{"compound": "MgZn4STe4", "space_group": "I-4m2", "method": "DFT-HSE06", "calculated VBM–CBM gap [eV]": 2.22}
{"compound": "CaLa3Rh2Si2", "space_group": "P1", "method": "DFT-r2SCAN", "E_f [eV per atom]": -0.77}
{"compound": "RbKZnS", "space_group": "F-43m", "method": "DFT-PBEsol", "E_f [eV per atom]": -0.44}
{"compound": "PbMg2Se2Te", "space_group": "Immm", "system": "uniaxially strained by +0.75% along [001]", "method": "DFT-PBEsol", "calculated lowest direct band-gap energy E_dir [eV]": 1.206}